DFT results

DD-r²SCAN predicts that an iron dopant on a hafnium site (Fe_Hf) in zircon-type HfSiO4 (lowest-energy structure taken separately for each charge) (remark: the spin is unsure; the supercell may bias an open shell's anisotropy; not checked against measurements) has a lowest eigenvalue of the elastic dipole tensor in charge state 0 (positive for lattice expansion) of -6.7 eV, a median of the three elastic dipole tensor eigenvalues for the defect with charge 0 (positive when the crystal tends to expand) of -3.1 eV and a highest principal component of the elastic dipole tensor, P_max (charge state 0, positive for expansion of the host) of 1.4 eV.
r2SCAN gives a pair made of a phosphorus dopant on a silicon site and a phosphorus dopant on a silicon site (P_Si–P_Si) in zircon-type ZrSiO4 (lowest-energy structure taken separately for each charge) (remark: the pair may not be bound; not checked against measurements) a minimum eigenvalue of the elastic dipole tensor P(q = -2), electron chemical potential at the VBM (positive for a defect that expands the host) of 10.3 eV, a middle of the three eigenvalues of the elastic dipole P, charge state q = -2, Fermi level pinned at the VBM, P > 0 for expansion of 12.3 eV and a largest principal value of the elastic dipole tensor in charge state -2 with the Fermi level at the VBM (positive for lattice expansion) of 27.5 eV.
r2SCAN gives a pair made of a carbon dopant on an oxygen site and an oxygen vacancy (C_O–V_O) in α-quartz GeO2 (lowest-energy structure on the migration pathway) (remark: a rival form or path lies close; not checked against measurements) a minimum eigenvalue of the elastic dipole tensor P(q = -2), electron chemical potential at the VBM (positive for a defect that expands the host) of -9.2 eV, a middle of the three eigenvalues of the elastic dipole P, charge state q = -2, Fermi level pinned at the VBM, P > 0 for expansion of -6.6 eV and a largest principal value of the elastic dipole tensor in charge state -2 with the Fermi level at the VBM (positive for lattice expansion) of 3.3 eV.
HSE06 predicts that a cobalt interstitial (Co_i) in rutile SnO2 (#136) (lowest-energy structure on the migration pathway) (remark: the supercell may bias an open shell's anisotropy; not checked against measurements) has a minimum eigenvalue of the elastic dipole tensor P(q = +3), electron chemical potential at the VBM (positive for a defect that expands the host) of 3.0 eV, a middle of the three eigenvalues of the elastic dipole P, charge state q = +3, Fermi level pinned at the VBM, P > 0 for expansion of 4.3 eV and a largest principal value of the elastic dipole tensor in charge state +3 with the Fermi level at the VBM (positive for lattice expansion) of 15.8 eV.
HSE06 gives Mg on B's site next to a vacancy of B in BN (F-43m) (in the lowest form on its migration path) (remark: the pair may not be bound; not checked against measurements) a minimum eigenvalue of the elastic dipole tensor P(q = -4), electron chemical potential at the VBM (positive for a defect that expands the host) of 36.0 eV, a middle of the three eigenvalues of the elastic dipole P, charge state q = -4, Fermi level pinned at the VBM, P > 0 for expansion of 37.2 eV and a largest principal value of the elastic dipole tensor in charge state -4 with the Fermi level at the VBM (positive for lattice expansion) of 37.8 eV.
r2SCAN predicts that Sn on Ga's site next to a vacancy of Ga in zinc-blende GaAs (F-43m) (in its lowest form at each charge) has a minimum eigenvalue of the elastic dipole tensor P(q = -1), electron chemical potential at the VBM (positive for a defect that expands the host) of -6.1 eV, a middle of the three eigenvalues of the elastic dipole P, charge state q = -1, Fermi level pinned at the VBM, P > 0 for expansion of -0.4 eV and a largest principal value of the elastic dipole tensor in charge state -1 with the Fermi level at the VBM (positive for lattice expansion) of 0.2 eV.
HSE06 predicts that As on B's site next to Si on B's site in cubic BAs (F-43m) (in its lowest form at each charge) (remark: not checked against measurements) has a minimum eigenvalue of the elastic dipole tensor P(q = -1), electron chemical potential at the VBM (positive for a defect that expands the host) of 23.9 eV, a middle of the three eigenvalues of the elastic dipole P, charge state q = -1, Fermi level pinned at the VBM, P > 0 for expansion of 26.1 eV and a largest principal value of the elastic dipole tensor in charge state -1 with the Fermi level at the VBM (positive for lattice expansion) of 32.1 eV.
HSE06 gives a pair made of a nitrogen dopant on an oxygen site and a sulfur dopant on an oxygen site (N_O–S_O) in baddeleyite-type HfO2 (lowest-energy structure taken separately for each charge) (remark: not checked against measurements) a minimum eigenvalue of the elastic dipole tensor P(q = -1), electron chemical potential at the VBM (positive for a defect that expands the host) of -1.1 eV, a middle of the three eigenvalues of the elastic dipole P, charge state q = -1, Fermi level pinned at the VBM, P > 0 for expansion of 11.7 eV and a largest principal value of the elastic dipole tensor in charge state -1 with the Fermi level at the VBM (positive for lattice expansion) of 24.7 eV.
r2SCAN predicts that a pair made of a zinc dopant on a gallium site and a phosphorus vacancy (Zn_Ga–V_P) in GaP (lowest-energy structure taken separately for each charge) (remark: not checked against measurements) has a minimum eigenvalue of the elastic dipole tensor P(q = -1), electron chemical potential at the VBM (positive for a defect that expands the host) of -14.3 eV, a middle of the three eigenvalues of the elastic dipole P, charge state q = -1, Fermi level pinned at the VBM, P > 0 for expansion of -5.1 eV and a largest principal value of the elastic dipole tensor in charge state -1 with the Fermi level at the VBM (positive for lattice expansion) of -2.0 eV.
PBEsol predicts that a vanadium interstitial in sinoite (Si2N2O) (lowest-energy structure on the migration pathway) (remark: a rival form or path lies close; the supercell may bias an open shell's anisotropy; not checked against measurements) has a minimum eigenvalue of the elastic dipole tensor P(q = +2), electron chemical potential at the VBM (positive for a defect that expands the host) of -14.3 eV, a middle of the three eigenvalues of the elastic dipole P, charge state q = +2, Fermi level pinned at the VBM, P > 0 for expansion of -8.0 eV and a largest principal value of the elastic dipole tensor in charge state +2 with the Fermi level at the VBM (positive for lattice expansion) of -5.0 eV.
r2SCAN gives a pair made of a phosphorus dopant on a silicon site and a sulfur dopant on an oxygen site (P_Si–S_O) in α-quartz SiO2 (#154) (lowest-energy structure taken separately for each charge) (remark: not checked against measurements) a minimum eigenvalue of the elastic dipole tensor P(q = -1), electron chemical potential at the VBM (positive for a defect that expands the host) of 5.0 eV, a middle of the three eigenvalues of the elastic dipole P, charge state q = -1, Fermi level pinned at the VBM, P > 0 for expansion of 6.4 eV and a largest principal value of the elastic dipole tensor in charge state -1 with the Fermi level at the VBM (positive for lattice expansion) of 13.1 eV.
DD-r²SCAN predicts that a pair made of a hafnium dopant on an yttrium site and a hydrogen interstitial (Hf_Y–H_i) in cubic Y2O3 (lowest-energy structure taken separately for each charge) (remark: the pair may not be bound; not checked against measurements) has a minimum eigenvalue of the elastic dipole tensor P(q = +2), electron chemical potential at the VBM (positive for a defect that expands the host) of -6.2 eV, a middle of the three eigenvalues of the elastic dipole P, charge state q = +2, Fermi level pinned at the VBM, P > 0 for expansion of -2.5 eV and a largest principal value of the elastic dipole tensor in charge state +2 with the Fermi level at the VBM (positive for lattice expansion) of -1.6 eV.
r2SCAN predicts that Ga on Si's site next to vanadium (V, which isn't a vacancy) on Si's site in 4H-SiC (P63mc) (in its lowest form at each charge) (remark: not checked against measurements) has a minimum eigenvalue of the elastic dipole tensor P(q = -1), electron chemical potential at the VBM (positive for a defect that expands the host) of 9.4 eV, a middle of the three eigenvalues of the elastic dipole P, charge state q = -1, Fermi level pinned at the VBM, P > 0 for expansion of 11.1 eV and a largest principal value of the elastic dipole tensor in charge state -1 with the Fermi level at the VBM (positive for lattice expansion) of 14.3 eV.
DD-r²SCAN gives a pair made of a substitutional sulfur atom and a substitutional tin atom (S_Ge–Sn_Ge) in Ge (lowest-energy structure taken separately for each charge) a minimum eigenvalue of the elastic dipole tensor P(q = +1), electron chemical potential at the VBM (positive for a defect that expands the host) of 4.5 eV, a middle of the three eigenvalues of the elastic dipole P, charge state q = +1, Fermi level pinned at the VBM, P > 0 for expansion of 8.7 eV and a largest principal value of the elastic dipole tensor in charge state +1 with the Fermi level at the VBM (positive for lattice expansion) of 8.7 eV.
r2SCAN gives As on C's site next to interstitial C in C (Fd-3m) (in its lowest form at each charge) (remark: the spin is unsure) a minimum eigenvalue of the elastic dipole tensor P(q = +1), electron chemical potential at the VBM (positive for a defect that expands the host) of 42.1 eV, a middle of the three eigenvalues of the elastic dipole P, charge state q = +1, Fermi level pinned at the VBM, P > 0 for expansion of 47.7 eV and a largest principal value of the elastic dipole tensor in charge state +1 with the Fermi level at the VBM (positive for lattice expansion) of 92.7 eV.
r2SCAN gives a pair made of a nitrogen dopant on an oxygen site and a tantalum dopant on a zirconium site (N_O–Ta_Zr) in monoclinic ZrO2 (lowest-energy structure taken separately for each charge) (remark: the supercell may bias an open shell's anisotropy; not checked against measurements) a minimum eigenvalue of the elastic dipole tensor P(q = -1), electron chemical potential at the VBM (positive for a defect that expands the host) of -5.0 eV, a middle of the three eigenvalues of the elastic dipole P, charge state q = -1, Fermi level pinned at the VBM, P > 0 for expansion of -1.9 eV and a largest principal value of the elastic dipole tensor in charge state -1 with the Fermi level at the VBM (positive for lattice expansion) of 3.7 eV.